Calculated properties

When Ti4WAl2C3 (R3m) is calculated with optPBE-vdW, the density of states within about 0.4 eV of the Fermi energy is 0.359 states/eV per atom. We ran SCAN+rVV10 on Ga5PAs3Sb (Imm2) (remark: doubtful: it includes the strain energy of another functional's geometry) and found that its heat of formation is -0.30 eV per atom. We ran r²SCAN on Pt_Al (site 2 of 2) in calcium monoaluminate (P2_1/m) (6.25% Pt-doped) and found that its theoretical widest band gap in the vicinity of the Fermi level is 1.760 eV and its theoretical occupied-unoccupied gap is 1.461 eV. We ran HISS on Mg3La3Ir2Au(10-10) surface (P-62m) (t_film = 6.5 Å) and found that its theoretical energy gap is 0.00 eV. When MgNi2Al (P4/mmm) is calculated with r²SCAN, the heat of formation is -0.41 eV per atom. We ran HSE06 on In_Si (site 1 of 2) in MgBeSi2P4 (I-4) (1 of 10 replaced) (remark: doubtful: the cells may be in different spin or electronic states, so their differences needn't come from the stated change) and found that its theoretical widest band gap in the vicinity of the Fermi level is 1.753 eV. When MgAu2Bi(110) surface (P4/mmm) (t_film = 4.8 Å) is calculated with r²SCAN+D4, the vacuum work function is 3.86 eV. We ran r²SCAN+rVV10 on In_Ge (site 2 of 2) in MnFe2Ge3 (Cmmm) (1 of 18 replaced) (remark: doubtful: it includes the strain energy of another functional's geometry) and found that its substitution energy is 0.40 eV. We ran r²SCAN+rVV10 on Mo substituting for Ta in Ta2VO6 (P42/mnm) (1 in 8) (remark: not the ground state) and found that its theoretical occupied-unoccupied gap is 0.000 eV. When v_Al⁰ in Ba2AlTe4 (P2_1/m) (28-atom cell, μ_i = μ_i(pure element)) is calculated with AM05 (remark: doubtful: it includes the strain energy of another functional's geometry), the defect formation energy is 3.31 eV. When Fe_Os in OsClBr3 (Cc) (1 of 6 replaced) is calculated with r²SCAN (remark: doubtful: it includes the strain energy of another functional's geometry), the substitution energy is -1.95 eV. We ran LDA on GaAl7As4Sb4 (R3m) and found that its theoretical widest band gap in the vicinity of the Fermi level is 0.342 eV and its theoretical occupied-unoccupied gap is 0.342 eV. When a free-standing 2D crystal of Pt3TeS2Se3 is calculated with r²SCAN+SOC (remark: doubtful), the CBM depth below vacuum is 4.23 eV. When wurtz-stannite AgCd2GaS4 is calculated with PBE0, the theoretical widest band gap in the vicinity of the Fermi level is 2.895 eV and the theoretical occupied-unoccupied gap is 2.895 eV. Experimentally, AgCd2GaS4 (Pmn21) has an optical gap of 2.15 eV (orthorhombic, 300 K). When Ti3Cu2O(001) surface (P4_132) (t_film = 8.3 Å) is calculated with vdW-DF-cx, the theoretical energy gap is 0.00 eV. We ran GGA-PBEsol on Cu_Mg (site 1 of 5) in Mg15Y (P-6m2) (1 of 45 replaced) and found that its substitution energy is 0.46 eV.